Calculated properties

Crystal & Space group & System & Method & Remark & Surface energy σ [J/m^2] \\
\hline
Ti$_{3}$Ru$_{2}$OsP$_{3}$ (011) & Cm & - & r2SCAN+rVV10 & - & 1.95 \\
CaY2O4 & Fd-3m & (311) surface & r2SCAN & - & 1.37 \\
Cs$_{2}$AlRe(CN)$_{6}$ (210) & Fm-3m & - & r2SCAN+rVV10 & - & 0.87 \\
Al3SiCN3 & P3m1 & (11-21) surface & r2SCAN & may be polar & 2.98 \\
ZnSc$_{8}$Hf$_{6}$N$_{15}$ (0001) & R3m & - & r2SCAN & - & 1.02 \\
RhBO$_{3}$ (11-23) & P6$_{3}$22 & - & r2SCAN & may be polar & 1.71 \\
TlI$_{2}$ (102) & P2$_{1}$/c & - & r2SCAN+rVV10 & - & 0.21 \\
Ra2SiO4 & C2/m & (20-1) surface & r2SCAN & - & 0.47 \\
Li$_{2}$Pd$_{2}$H$_{3}$ (131) & Cmmm & - & r2SCAN & - & 0.70 \\
TiRuSi (101) & Pnma & - & r2SCAN & - & 2.11 \\
SiTe$_{2}$O$_{8}$ (11-4) & P-1 & - & r2SCAN & - & 1.35 \\
Mg2InSbTe2 & P63mc & (11-21) surface & r2SCAN+rVV10 & - & 0.56 \\